Computed values

the Σ33 (714)[11-2] symmetric tilt grain boundary in fcc Ir was studied in r²SCAN, where its minimum Ir–Ir separation equals 2.39 Å.